First-principles data

α-quartz SiO₂(0001) with 9.7 geminal silanols per nm² after 9.7 OH per nm² were exchanged for F, one impact of a neutral 25 eV Ar atom, normal incidence, b(F) = 1.19 Å and b(Si) = 1.39 Å, with F 1.3 Å above the top and Si at it, Ts = 0 K
functional: r2SCAN molecular dynamics
remark: one trajectory, not a mean
kinetic energy of the atoms remaining in or on the target in the last MD frame (310 fs): 6.54 eV
end-of-run PE gain (after 310 fs): 7.32 eV
energy extracted by the damping forces emulating the rest of the solid over the whole 310 fs run: 7.87 eV